CoPtAl$_{6}$ (space group No. 160) / EAM (force field) (remark: doubtful: it relaxed to a cell whose proportions differ from the given one's by over 8%; without LO-TO splitting) / highest phonon wavenumber at q = 0 (without LO–TO splitting) 296 cm-1